Crystal	Space group	System	Method	O surface-atom displacement along the outward normal, referenced to the slab center [Å]
BiHP4O12	P-1	(001) surface, ending in O over O and PO	DFT-r2SCAN	-0.92